Calculated properties

When a Zn atom (bonded to 4 O; 3.23 Å from the defect) at an O vacancy holding one H (charge +1; as H on metal; the missing O was bonded to 1 In and 2 Ga; nearest metals In at 2.0 Å, Ga at 2.7 Å, Ga at 2.9 Å, Zn at 3.2 Å and Zn at 3.3 Å) in reduced-density amorphous InGaZnO4 (ρ = 4.75 g cm⁻³) is calculated with r2SCAN (remark: such values missed their lab check; a learned potential made the glass; includes a lasting rearrangement of the glass; the sign means little, as η is near 1), the ⁶⁷Zn quadrupolar coupling constant C_Q is 28.0 MHz and the electric-field-gradient (EFG) asymmetry η is 0.99.